DFT results

gas-phase dissociation RhCp(CO)(CNMe)⁻ → RhCp(CO) + CNMe⁻ (as loosely held pieces), CNMe: methyl isocyanide
functional: ωB97M-V//ωB97X-D3(BJ)
remark: not checked against measurements; a ground state's spin is unsure
dissociation energy at 0 K: 2.49 eV

hexagonal TaN (tantalum(III) nitride) [P$\bar{6}$m2], titanium diffusing by the vacancy mechanism, Ta-site substitutional–vacancy pair, vacancy also on the Ta site
functional: r2SCAN
remark: not checked against measurements
solute-vacancy binding energy (positive if they attract): 0.12 eV

θ-CuGa$_2$
functional: r2SCAN + SOC
remark: not checked against measurements
Fermi surface area summed over both spins: 30.5 Å⁻²
mean Fermi velocity: 12.7 ×10⁵ m/s
density of states at the Fermi level: 0.235 states/(eV atom)

beta-trisilicon tetranitride, $\mathrm{C_{Si}}$–$\mathrm{v_{N}}$ center, charge -2, spin 1/2, on the N site with 3 Si at a mean 1.74 Å, about C1 symmetry, nucleus: Si with 4 N at 1.73 to 1.76 Å, 2.9 Å from the atom with the most spin
functional: PBEsol on HSE06 geometries
remark: the isotropic part lacks core polarization
isotropic ²⁹Si hyperfine coupling a: -26.2 MHz
axial ²⁹Si hyperfine coupling b (A∥ = a + 2b): -2.44 MHz